{"compound": "CuS2", "space_group": "Pa-3", "system": "(001) surface, 8.6 Å film", "method": "PET-OMat-S (machine-learned potential)", "surface energy [J/m²]": 0.1}
{"compound": "rhombohedral Si₈Ge₇S", "space_group": "R3m", "system": "far pair", "method": "GFN1-xTB (tight binding)", "computed gap between filled and empty levels [eV]": 0.048}
{"compound": "2H-MoTe₂", "system": "neutral Te-site vacancy, under -2% of biaxial strain in the (0001) plane, 24-atom cell, Te-rich", "method": "PET-OMat-S (machine-learned potential)", "remark": "doubtful: it includes the strain energy of another functional's geometry", "defect formation energy [eV]": 2.5}
{"compound": "MoSeTe", "space_group": "P63mc", "system": "sheet, 3 layers", "method": "HSE06@PBE", "remark": "doubtful: the step to a band edge, which was taken from another method's bands, may not hold here", "ionization potential [eV]": 3.7}
{"compound": "thortveitite-type Zn₂V₂O₇", "system": "(110) face, 5.0 Å film", "method": "LDA+U", "ionization potential [eV]": 7.8}
{"compound": "InAl3As4", "space_group": "Amm2", "method": "vdW-DF-C09", "computed band gap [eV]": 1.3}
{"compound": "alpha-Ga₂O₃", "system": "(0001) face, 6.7 Å film", "method": "HSE06@PBE", "computed band gap [eV]": 4.9, "experiment": "bulk Ga2O3 (α, corundum, R-3c): band gap 5.1 eV"}
{"compound": "Sc2InAl3N6", "space_group": "P31m", "system": "(10-10) surface, 9.8 Å film", "method": "DFT-PBE", "remark": "doubtful: it includes the strain energy of another functional's geometry", "surface energy [J/m²]": 1.3}